Calculated properties

r²SCAN-D4/SMD//B3LYP-D4 with no outer waters predicts that the aqueous conversion of [Zn(C6H5O2)(H2O)4]⁺ (octahedral, singlet, ligand bound by 1 phenolic O and 1 phenolic OH, protonated at coordinated phenolic O) to [Zn(C6H5O2)(H2O)5]⁺ (octahedral, singlet, ligand bound by 1 phenolic O, protonated at phenolic O) (balanced by liquid water; ligand, in any protonation state: catecholate) (remark: not checked against measurements) has a standard Gibbs energy change at 25 °C of 11.0 kJ/mol.
PBE0-D3(BJ)/SMD//B3LYP-D4 with no outer waters predicts that the aqueous conversion of [OsO4(OH)2]²⁻ (distorted octahedral, singlet) to [OsO5]²⁻ (trigonal bipyramidal, singlet) (balanced by liquid water) (remark: not checked against measurements) has a standard Gibbs energy change at 25 °C of -9.3 kJ/mol.